When tetragonal Cd2Hg2ZnS5 (space group I-4m2) (-1.5% biaxial strain parallel to (001), zero out-of-plane strain) is calculated with Stillinger-Weber (force field) (remark: without LO-TO splitting), the maximum zone-center phonon frequency (no LO-TO splitting) is 447 cm⁻¹.
When WSe3 (space group Pm-3m) (+0.8% biaxial strain in the (001) plane) is calculated with r2SCAN meta-GGA (remark: doubtful: the k-mesh, or the interpolation on it, may be too coarse; without LO-TO splitting), the maximum zone-center phonon frequency (no LO-TO splitting) is 228 cm⁻¹.
When tetragonal CaAg2S2 (space group I4/mmm) is calculated with SevenNet-0 (machine-learned potential) (remark: without LO-TO splitting), the maximum zone-center phonon frequency (no LO-TO splitting) is 260 cm⁻¹.
We ran DFT-LDA on Cd3ZnTe4 (space group I-42m) (remark: without LO-TO splitting) and found that its maximum zone-center phonon frequency (no LO-TO splitting) is 183 cm⁻¹.
We ran PET-OMat-S (machine-learned potential) on Ba2SrMgS4 (space group Cmmm) (remark: without LO-TO splitting) and found that its maximum zone-center phonon frequency (no LO-TO splitting) is 268 cm⁻¹.
We ran DFT (PBEsol) on orthorhombic K2Li2TiSe4 (space group C222) (in the unit cell of K2Li2TiTe4) (remark: without LO-TO splitting) and found that its maximum zone-center phonon frequency (no LO-TO splitting) is 376 cm⁻¹.
We ran DFT (PBEsol) on KLiWO4 (space group I-4) (remark: without LO-TO splitting) and found that its maximum zone-center phonon frequency (no LO-TO splitting) is 936 cm⁻¹.
When cubic Hf4CF3 (space group Pm-3m) is calculated with SevenNet-l3i5 (machine-learned potential) (remark: without LO-TO splitting), the maximum zone-center phonon frequency (no LO-TO splitting) is 514 cm⁻¹.
When trigonal MgTlBiCl6 (space group P312) is calculated with DFT (PBEsol) (remark: without LO-TO splitting), the maximum zone-center phonon frequency (no LO-TO splitting) is 271 cm⁻¹.
We ran DFT (PBEsol) on hexagonal Pt2B (space group P63/mmc) ((0001) plane strained biaxially by +1.5%) (remark: without LO-TO splitting) and found that its maximum zone-center phonon frequency (no LO-TO splitting) is 521 cm⁻¹.
When monoclinic BSH (space group P21/m) is calculated with HSE06+D3 (remark: without LO-TO splitting), the maximum zone-center phonon frequency (no LO-TO splitting) is 2657 cm⁻¹.
When 2H-BaNiO3 (space group P63/mmc) ((10-10) plane strained biaxially by +1.5%) is calculated with DFT (PBEsol) (remark: without LO-TO splitting), the maximum zone-center phonon frequency (no LO-TO splitting) is 626 cm⁻¹.
When tetragonal CaRuPtSi2 (space group I-4m2) is calculated with r2SCAN meta-GGA (remark: without LO-TO splitting), the maximum zone-center phonon frequency (no LO-TO splitting) is 430 cm⁻¹.
When alpha-SnSe (space group Pnma) is calculated with rVV10 (remark: without LO-TO splitting), the maximum zone-center phonon frequency (no LO-TO splitting) is 173 cm⁻¹.
We ran r2SCAN meta-GGA on trigonal Mn2OSe (space group P3m1) (under an applied pressure of 1 GPa) (remark: without LO-TO splitting) and found that its maximum zone-center phonon frequency (no LO-TO splitting) is 455 cm⁻¹.
We ran r2SCAN meta-GGA on rhombohedral Pb4ZnS3Se2 (space group R3m) (remark: without LO-TO splitting) and found that its maximum zone-center phonon frequency (no LO-TO splitting) is 242 cm⁻¹.
When Sn2S5 (space group C2/m) is calculated with r2SCAN meta-GGA (remark: without LO-TO splitting), the maximum zone-center phonon frequency (no LO-TO splitting) is 456 cm⁻¹.
We ran DFT (PBEsol) on rhombohedral ScBiS3 (space group R3c) (+1.6% uniaxial strain parallel to [1-100]) (remark: without LO-TO splitting) and found that its maximum zone-center phonon frequency (no LO-TO splitting) is 335 cm⁻¹.
When BaMgZnGa2 (space group I-4m2) (-1% uniaxial strain along [110]) is calculated with r2SCAN meta-GGA (remark: without LO-TO splitting), the maximum zone-center phonon frequency (no LO-TO splitting) is 231 cm⁻¹.
When trigonal TiV5 (space group P-3m1) is calculated with PET-MAD-S 1.6 (machine-learned potential) (remark: without LO-TO splitting), the maximum zone-center phonon frequency (no LO-TO splitting) is 280 cm⁻¹.
We ran PET-OMAD-S (machine-learned potential) on tetragonal CdZnPb2Sb4 (space group I-4) (remark: without LO-TO splitting) and found that its maximum zone-center phonon frequency (no LO-TO splitting) is 191 cm⁻¹.
When rocksalt TiC (space group Fm-3m) (+0.5% uniaxial strain parallel to [110]) is calculated with DFT (PBEsol) (remark: without LO-TO splitting), the maximum zone-center phonon frequency (no LO-TO splitting) is 543 cm⁻¹.
We ran DFT (PBEsol) on La2Au3Ga (space group Pmm2) (on the lattice of Sr2Au3Ga) (remark: without LO-TO splitting) and found that its maximum zone-center phonon frequency (no LO-TO splitting) is 200 cm⁻¹.
When orthorhombic AgHSe (space group Aem2) ((100) plane strained biaxially by +3%) is calculated with PET-OMat-S+D3(BJ) (machine-learned potential) (remark: without LO-TO splitting), the maximum zone-center phonon frequency (no LO-TO splitting) is 2237 cm⁻¹.
We ran r2SCAN meta-GGA on orthorhombic Tl2H2I3Br (space group Fmm2) ((001) plane strained biaxially by -1%) (remark: without LO-TO splitting) and found that its maximum zone-center phonon frequency (no LO-TO splitting) is 1240 cm⁻¹.
We ran MACE-MPA-0 (machine-learned potential) on VMoP2 (space group P-3m1) (remark: without LO-TO splitting) and found that its maximum zone-center phonon frequency (no LO-TO splitting) is 429 cm⁻¹.
We ran DFT (PBEsol) on Y2ScCu (space group P4mm) (remark: without LO-TO splitting) and found that its maximum zone-center phonon frequency (no LO-TO splitting) is 183 cm⁻¹.
When 1T-NbSe2 (space group P-3m1) is calculated with vdW-DF-C09 (remark: without LO-TO splitting), the maximum zone-center phonon frequency (no LO-TO splitting) is 304 cm⁻¹.
When orthorhombic NaScH4 (space group Cmcm) is calculated with DFT (PBEsol) (remark: without LO-TO splitting), the maximum zone-center phonon frequency (no LO-TO splitting) is 1467 cm⁻¹.
We ran SevenNet-0 (machine-learned potential) on BaIrBr6 (space group R-3m) (remark: doubtful: it relaxed to a cell whose proportions differ from the given one's by over 8%; without LO-TO splitting) and found that its maximum zone-center phonon frequency (no LO-TO splitting) is 188 cm⁻¹.
We ran r2SCAN meta-GGA on hexagonal KLuO2 (space group P63/mmc) (remark: without LO-TO splitting) and found that its maximum zone-center phonon frequency (no LO-TO splitting) is 511 cm⁻¹.
We ran PET-OMAD-S (machine-learned potential) on tetragonal Pd4Se (space group P-421c) (+3.6% uniaxial strain parallel to [001]) (remark: without LO-TO splitting) and found that its maximum zone-center phonon frequency (no LO-TO splitting) is 231 cm⁻¹.